We ran harmonic transition-state theory on rev-vdW-DF2 on the reaction MoH2Cp2* + H* → MoH2(Cp)* + CpH* on Si-terminated tetragonal MoSi2(112) (remark: this method missed its lab check on barriers; the path may rise further; only an estimate, as no saddle converged; further bonds break past the saddle) and found that its log10 of the forward rate constant in s⁻¹ (200 °C, per site at unit coverages) is -4.2, its log10 of the forward rate constant in s⁻¹ (300 °C, per site at unit coverages) is -1.1, its log10 of the forward rate constant in s⁻¹ (400 °C, per site at unit coverages) is 1.2 and its log10 of the backward rate constant in s⁻¹ (300 °C, per site at unit coverages) is -14.1. We ran harmonic transition-state theory on r²SCAN+rVV10//rev-vdW-DF2 on the reaction CH3NH* → CH2NH* + H* on Si-terminated NbSi2(10-12) (remark: the same calculation in rev-vdW-DF2 missed its lab check on barriers) and found that its log10 of the forward rate constant in s⁻¹ (200 °C) is 0.4, its log10 of the forward rate constant in s⁻¹ (300 °C) is 2.6, its log10 of the forward rate constant in s⁻¹ (400 °C) is 4.1 and its log10 of the backward rate constant in s⁻¹ (300 °C, per site at unit coverages) is 6.1. When the elementary step CH2CH* + * → CH2C* + H* on Rh(211) is calculated with harmonic transition-state theory on RPBE//rev-vdW-DF2, the log10 of the forward rate constant in s⁻¹ (200 °C) is 7.9, the log10 of the forward rate constant in s⁻¹ (300 °C) is 8.8, the log10 of the forward rate constant in s⁻¹ (400 °C) is 9.4 and the log10 of the backward rate constant in s⁻¹ (300 °C, per site at unit coverages) is 6.6. When CH2CH* → C2H2* + H* on the Si-terminated C54-TiSi2(111) surface is calculated with harmonic transition-state theory on rev-vdW-DF2 (remark: this method missed its lab check on barriers), the log10 of the forward rate constant in s⁻¹ (200 °C) is 7.1, the log10 of the forward rate constant in s⁻¹ (300 °C) is 8.1, the log10 of the forward rate constant in s⁻¹ (400 °C) is 8.9 and the log10 of the backward rate constant in s⁻¹ (300 °C, per site at unit coverages) is 7.5. We ran harmonic transition-state theory on r²SCAN+rVV10//rev-vdW-DF2 on the reaction Ru(C2H5)* + H* → Ru* + C2H6* on Ru(10-11) (remark: the same calculation in rev-vdW-DF2 missed its lab check on barriers; the saddle is only one stage's, and another may be higher; DFT didn't follow the whole path) and found that its log10 of the forward rate constant in s⁻¹ (200 °C, per site at unit coverages) is 1.4, its log10 of the forward rate constant in s⁻¹ (300 °C, per site at unit coverages) is 3.5, its log10 of the forward rate constant in s⁻¹ (400 °C, per site at unit coverages) is 5.0 and its log10 of the backward rate constant in s⁻¹ (300 °C, per site at unit coverages) is 9.8. We ran harmonic transition-state theory on rev-vdW-DF2 on the reaction NiCp2* → Ni(cyclo[CCHCHCHCH])(Cp)* + H* on Ni/Si-terminated NiSi(111) precovered with 2.6 Si per nm² (surface cell area 1.54 nm²) (remark: this method missed its lab check on clean surfaces' barriers; may be too fast, as any rise to the separated fragments isn't counted) and found that its log10 of the forward rate constant in s⁻¹ (200 °C) is 2.9, its log10 of the forward rate constant in s⁻¹ (300 °C) is 4.9, its log10 of the forward rate constant in s⁻¹ (400 °C) is 6.3 and its log10 of the reaction probability per collision from the gas (300 °C) is -0.4. We ran harmonic transition-state theory on RPBE//rev-vdW-DF2 on the reaction SiN(CH3)2* → N(CH3)2* + Si* on Mo(111) and found that its log10 of the forward rate constant in s⁻¹ (200 °C) is 10.8, its log10 of the forward rate constant in s⁻¹ (300 °C) is 11.3, its log10 of the forward rate constant in s⁻¹ (400 °C) is 11.6 and its log10 of the backward rate constant in s⁻¹ (300 °C, per site at unit coverages) is 8.6. We ran harmonic transition-state theory on rev-vdW-DF2 on RhCl2* + H* → RhCl* + HCl* on Si-terminated RhSi(011) (MnP-type, b < a < c) (remark: this method missed its lab check on barriers; no saddle was found on the path) and found that its log10 of the forward rate constant in s⁻¹ (200 °C, per site at unit coverages) is 5.2, its log10 of the forward rate constant in s⁻¹ (300 °C, per site at unit coverages) is 6.9, its log10 of the forward rate constant in s⁻¹ (400 °C, per site at unit coverages) is 8.1 and its log10 of the backward rate constant in s⁻¹ (300 °C, per site at unit coverages) is 13.1. When the elementary step CH3CH2CHCH2* + * → CH3CHCHCH2* + H* on Ir(211) is calculated with harmonic transition-state theory on rev-vdW-DF2 (remark: this method missed its lab check on barriers), the log10 of the forward rate constant in s⁻¹ (200 °C) is 11.7, the log10 of the forward rate constant in s⁻¹ (300 °C) is 11.9, the log10 of the forward rate constant in s⁻¹ (400 °C) is 12.0, the log10 of the backward rate constant in s⁻¹ (300 °C, per site at unit coverages) is 3.7 and the log10 of the reaction probability per collision from the gas (300 °C) is 0.0. We ran harmonic transition-state theory on RPBE//rev-vdW-DF2 on Mo(NH3)Br2* dissociation to Mo(NH3)Br* and Br* on the Mo/N termination of β-Mo2N(001) and found that its log10 of the forward rate constant in s⁻¹ (200 °C) is 6.6, its log10 of the forward rate constant in s⁻¹ (300 °C) is 7.7, its log10 of the forward rate constant in s⁻¹ (400 °C) is 8.5 and its log10 of the backward rate constant in s⁻¹ (300 °C, per site at unit coverages) is 8.5. We ran harmonic transition-state theory on rev-vdW-DF2 on the reaction cyclo[C(CH2CH3)CH2CH2CH2CH2]* → cyclo[C(CH2CH3)CH2CH2CH2CH]* + H* on Al/Ir-terminated IrAl(110) (remark: this method missed its lab check on barriers) and found that its log10 of the forward rate constant in s⁻¹ (200 °C) is 8.7, its log10 of the forward rate constant in s⁻¹ (300 °C) is 9.5, its log10 of the forward rate constant in s⁻¹ (400 °C) is 10.0 and its log10 of the backward rate constant in s⁻¹ (300 °C, per site at unit coverages) is 1.0. When the reaction CHOH* → HCO* + H* on Al-terminated θ-CuAl2(001) is calculated with harmonic transition-state theory on optB88-vdW//rev-vdW-DF2 (remark: the same calculation in rev-vdW-DF2 missed its lab check on barriers), the log10 of the forward rate constant in s⁻¹ (200 °C) is 6.3, the log10 of the forward rate constant in s⁻¹ (300 °C) is 7.5, the log10 of the forward rate constant in s⁻¹ (400 °C) is 8.3 and the log10 of the backward rate constant in s⁻¹ (300 °C, per site at unit coverages) is 1.2. When scission of surface-bound CHCC into surface-bound CH and C2 on the Al/Rh termination of RhAl(110) is calculated with harmonic transition-state theory on r²SCAN+rVV10//rev-vdW-DF2 (remark: the same calculation in rev-vdW-DF2 missed its lab check on barriers), the log10 of the forward rate constant in s⁻¹ (200 °C) is -1.0, the log10 of the forward rate constant in s⁻¹ (300 °C) is 1.4, the log10 of the forward rate constant in s⁻¹ (400 °C) is 3.2 and the log10 of the backward rate constant in s⁻¹ (300 °C, per site at unit coverages) is 2.0. When the reaction CH* → C* + H* on Al-terminated γ-TiAl(110) is calculated with harmonic transition-state theory on RPBE//rev-vdW-DF2, the log10 of the forward rate constant in s⁻¹ (200 °C) is 0.8, the log10 of the forward rate constant in s⁻¹ (300 °C) is 3.0, the log10 of the forward rate constant in s⁻¹ (400 °C) is 4.5 and the log10 of the backward rate constant in s⁻¹ (300 °C, per site at unit coverages) is 3.7. When the reaction CH3CH* → CH3C* + H* on Al/Co-terminated CoAl(110) is calculated with harmonic transition-state theory on optB88-vdW//rev-vdW-DF2 (remark: the same calculation in rev-vdW-DF2 missed its lab check on barriers), the log10 of the forward rate constant in s⁻¹ (200 °C) is 13.0, the log10 of the forward rate constant in s⁻¹ (300 °C) is 12.9, the log10 of the forward rate constant in s⁻¹ (400 °C) is 12.9 and the log10 of the backward rate constant in s⁻¹ (300 °C, per site at unit coverages) is 5.2. When the dissociation of adsorbed CHNC(CH3)NC into adsorbed CNC(CH3)NC and H on the Co/Si-terminated CoSi(100) surface is calculated with harmonic transition-state theory on rev-vdW-DF2 (remark: this method missed its lab check on barriers), the log10 of the forward rate constant in s⁻¹ (200 °C) is 6.8, the log10 of the forward rate constant in s⁻¹ (300 °C) is 8.0, the log10 of the forward rate constant in s⁻¹ (400 °C) is 8.9 and the log10 of the backward rate constant in s⁻¹ (300 °C, per site at unit coverages) is 9.1.